DFT results

Bi2 Cr2 Ra1 [I4/mmm], (110) biaxial strain, ε = -1% / r²SCAN / magnetic moment: 0.00 μB/atom